{"compound": "Cd2ScGe", "space_group": "P4/mmm, no. 123", "method": "PBEsol", "remark": "doubtful", "electron-phonon resistivity at 300 K [μΩ cm]": 11.7}
{"compound": "Ti3Mo2Cu", "space_group": "P4/mmm, no. 123", "method": "HSE06", "volume per atom [A^3/atom]": 15.4}
{"compound": "LiCuH", "space_group": "P4/mmm, no. 123", "system": "on the lattice of LiPdH", "method": "BEEF-vdW", "product of resistivity and electron mean free path in the ab plane [10⁻¹⁶ Ω m²]": 8.893, "(ρλ)_c [10⁻¹⁶ Ω m²]": 11.69}
{"compound": "Cd5PbSe6", "space_group": "C2/m, no. 12", "method": "PBEsol", "vt (polycrystal) [km/s]": 2.020, "Debye temperature derived from elastic moduli [K]": 235.7}
{"compound": "CuBS2", "space_group": "P21, no. 4", "method": "PBEsol", "ρ [g/cm3]": 3.792, "nearest-neighbor distance averaged over all atoms [angstrom]": 1.922, "unit cell dimension a [angstrom]": 3.911, "lattice parameter b [angstrom]": 4.635, "unit cell dimension c [angstrom]": 6.691, "conventional unit cell angle β [°]": 90.64}
{"compound": "TiMo7", "space_group": "Cmmm, no. 65", "method": "EAM (force field)", "remark": "without LO-TO splitting", "highest Γ-point phonon frequency [1/cm]": 307}
{"compound": "CdTa2O6", "space_group": "Imm2", "system": "on the lattice of ZnTa2O6", "method": "r2SCAN", "minimum optical phonon frequency ω_min at the Γ point (imaginary modes negative) [1/cm]": 103.5, "one-third of the trace of the high-frequency dielectric tensor": 5.117, "isotropically averaged refractive index n(λ → ∞)": 2.262}
{"compound": "LaCu4In2", "space_group": "I4/mmm, no. 139", "method": "PET-MAD-S 1.6 (machine-learned potential)", "volume per atom [A^3/atom]": 17.7}
{"compound": "Ba2LuBiO6", "space_group": "R-3, no. 148", "method": "TASK", "calculated minimum direct band gap [eV]": 3.029}
{"compound": "β-Al2TiO5", "space_group": "Cmcm, no. 63", "system": "-2.4% uniaxial strain along [010]", "method": "r2SCAN", "strain energy [meV atom⁻¹]": 5.466, "applied uniaxial stress (σ > 0 for tension) [GPa]": -7.182}
{"compound": "BaSr2O3", "space_group": "Immm, no. 71", "method": "r2SCAN", "calculated electronic band gap [eV]": 2.94}
{"compound": "In2BiSb", "space_group": "P-4m2", "method": "PET-OMAD-S (machine-learned potential)", "highest Γ-point phonon frequency of the simulation cell [1/cm]": 167.2, "ΔH_mix relative to InSb (F-43m) and InBi (F-43m) [meV atom⁻¹]": 4.643}
{"compound": "MoTeS4", "space_group": "P2/m, no. 10", "method": "HSE06", "remark": "doubtful: it includes the strain energy of another functional's geometry", "ΔH_mix relative to TeS2 (R-3m) and MoS2 (R-3m) [meV atom⁻¹]": -28.41}
{"compound": "Y3HfZn4", "space_group": "P4/mmm, no. 123", "method": "MACE-MPA-0 (machine-learned potential)", "remark": "without LO-TO splitting", "highest Γ-point phonon frequency [1/cm]": 133}
{"compound": "Ti4Ta4CrMo", "space_group": "P-1, no. 2", "method": "PBEsol", "density of states within about 0.2 eV of the Fermi energy [states/eV per atom]": 1.255}
{"compound": "WMoSi", "space_group": "Pmmn, no. 59", "method": "PET-MAD-S 1.6 (machine-learned potential)", "GH [GPa]": 134.8, "Hill Young's modulus EH [GPa]": 338.1, "Poisson's ratio from the Hill-averaged bulk and shear moduli": 0.255, "vL (polycrystal) [km/s]": 5.956, "vt (polycrystal) [km/s]": 3.418, "Debye temperature derived from elastic moduli [K]": 460.6}
{"compound": "Ga2B6N5P3", "space_group": "P3m1, no. 156", "method": "r2SCAN", "formation energy per atom [eV/atom]": -0.34}
{"compound": "MgSiO3 post-perovskite", "space_group": "Cmcm", "system": "+2% uniaxial strain along [010]", "method": "PET-OMat-S+D3(BJ) (machine-learned potential)", "average κL at room temperature [W m-1 K-1]": 15.84, "direction-averaged lattice contribution to the thermal conductivity at room temperature with every element isotopically pure [W m-1 K-1]": 16.09, "lab value": "unstrained MgSiO3 (enstatite, Pbca): thermal conductivity 4.34 W/(m K) (293 K)"}
{"compound": "RbAlPH", "space_group": "P63mc, no. 186", "system": "-1.5% biaxial strain in the (0001) plane", "method": "HSE06", "volume per atom [A^3/atom]": 21.3}
{"compound": "HfTaS3Se", "space_group": "P3m1", "method": "HSE06", "remark": "doubtful: it includes the strain energy of another functional's geometry", "formation energy per atom [eV/atom]": -1.32}
{"compound": "FrYSe2", "space_group": "R-3m, no. 166", "system": "+0.8% uniaxial strain along [11-20]", "method": "HSE06", "calculated minimum direct band gap [eV]": 3.019, "strain energy [meV atom⁻¹]": 0.362, "applied uniaxial stress (σ > 0 for tension) [GPa]": 0.439}
{"compound": "CdHgSTe", "space_group": "R3m, no. 160", "system": "-3.6% biaxial strain in the (10-10) plane, other dimensions held", "method": "rev-vdW-DF2", "strain energy [meV atom⁻¹]": 25.65, "half-trace of the in-plane stress tensor (compression negative) [GPa]": -3.957}
{"compound": "Na3TeF", "space_group": "Pm-3m, no. 221", "system": "+3.6% uniaxial strain along [111], other dimensions held", "method": "r2SCAN+D4", "remark": "without LO-TO splitting", "highest Γ-point phonon frequency [1/cm]": 225}
{"compound": "Y3Mg", "space_group": "Pm-3m, no. 221", "method": "PBEsol", "volume per atom [A^3/atom]": 28.8}
{"compound": "Ca2MgNi2", "space_group": "Immm", "method": "PBEsol+DMFT", "calculated electronic band gap [eV]": 0.00}
{"compound": "VNi2Si2", "space_group": "I4/mmm, no. 139", "method": "HSEsol", "density of states within about 0.2 eV of the Fermi energy [states/eV per atom]": 0.212, "spin polarization near EF [%]": -43.29, "maximum local spin moment [μ_B]": 1.229}
{"compound": "Ag3TeF", "space_group": "R3", "method": "PBEsol", "Debye temperature derived from elastic moduli [K]": 154.4}
{"compound": "In3P2As", "space_group": "P-3m1, no. 164", "system": "+1% uniaxial strain along [0001]", "method": "r2SCAN", "density of states within about 0.2 eV of the Fermi energy [states/eV per atom]": 0.451, "Drude plasma energy ħω_p averaged over directions [eV]": 5.721, "ab-plane unscreened plasma frequency [eV]": 5.834, "c-axis Drude plasma frequency [eV]": 5.488, "direction-averaged ρλ [10⁻¹⁶ Ω m²]": 12.23, "product of resistivity and electron mean free path in the ab plane [10⁻¹⁶ Ω m²]": 11.93}
{"compound": "InGaSeS", "space_group": "Pm, no. 6", "method": "r2SCAN", "volume per atom [A^3/atom]": 30.0}
{"compound": "Mg5ZnO6", "space_group": "P-6m2", "system": "+2% biaxial strain in the (11-20) plane", "method": "PET-OMAD-S (machine-learned potential)", "average κL at room temperature [W m-1 K-1]": 19.33, "lattice thermal conductivity κ⊥ (normal to c) at room temperature [W m-1 K-1]": 18.57, "c-axis lattice thermal conductivity at room temperature [W m-1 K-1]": 20.85, "direction-averaged lattice contribution to the thermal conductivity at room temperature with every element isotopically pure [W m-1 K-1]": 20.02}
{"compound": "Ge5C", "space_group": "P21, no. 4", "system": "+1.5% uniaxial strain along [010]", "method": "AM05", "density of states within about 0.4 eV of the Fermi energy [states/eV per atom]": 0.259}
{"compound": "TiGe2", "space_group": "P6222, no. 180", "method": "r2SCAN", "remark": "without LO-TO splitting", "highest Γ-point phonon frequency [1/cm]": 276}